LAK predicts that Nb substituting for Zr in HfZrAg2 [P4mm] (25% Nb) has an electronic DOS in a window of about ±0.4 eV centered on the Fermi energy of 0.486 states/eV per atom. r²SCAN predicts that a (010) film of CaZrO3 (about 10 Å thick (on the ordered crystal's own axes), with Sr for the outermost Ca) has a calculated minimum vertical band gap of 1.648 eV. HSE gives the neutral Vac_Sn defect (site 2 of 3) in Sr₂Ir₃AgSn₄ [No. 115] (30-atom supercell) an electronic DOS in a window of about ±0.4 eV centered on the Fermi energy of 0.503 states/eV per atom. GGA-PBEsol gives the Mg₂ZrIr₃(0 1 0) surface [No. 65] (13.4 Å thick film) a calculated bandgap of 0.00 eV. r²SCAN gives a (100) film of InGaN2 (about 8 Å thick ({11-20} on the underlying hexagonal axes), with Al for the outermost In) a calculated bandgap of 1.35 eV. BEEF-vdW predicts that a neutral Cr vacancy in Hf2WCr3 [R-3m] (24-atom cell) has an electronic DOS in a window of about ±0.4 eV centered on the Fermi energy of 0.954 states/eV per atom. PET-OMAD-S (machine-learned potential) predicts that Zn substituting for Ag in SrAgSi [I-4m2] (1 in 10) has a ΔE_sub of -0.17 eV. PET-MAD-S 1.6 (machine-learned potential) predicts that Ga6SbAs5 [P31m] (remark: without LO-TO splitting) has a highest Γ-point phonon frequency of 264 1/cm. HSE gives the SrCa₂Mg₂Ga₂(11-20) surface [No. 166] (7.3 Å thick film) a calculated bandgap of 0.00 eV. DFT-LDA predicts that the Co₅Pd(10-10) surface [No. 164] (4.4 Å thick film) has a calculated bandgap of 0.00 eV. r²SCAN gives ScNiLiAl [No. 44] a calculated bandgap of 0.00 eV. HSE gives the (100) surface of Cs3AgF4 [Immm] (10.1 Å film) a surface energy per unit area of 0.26 J m⁻².